Calculated properties

At the PBE+D3 level, tetragonal magnesium zinc sulfide (Mg5ZnS6) (space group P4/mmm, No. 123) shows a calculated band gap of 1.41 eV.
According to PBEsol, tetragonal barium hafnium zirconium oxide (Ba2HfZrO6) (space group P4/mmm, No. 123) (+0.75% strain applied along the [001] axis) has a mean transverse strain of -0.149 %.
According to LDA, nitratine (NaNO3) (remark: doubtful) has a hole mass (harmonic mean over directions) of 6.240 m_e.
At the LDA level, cubic C (space group Fd-3m, No. 227) (ε_biax = +1% in the (001) plane) shows a lowest optical phonon at the zone centre (negative if imaginary) of 1312 cm⁻¹.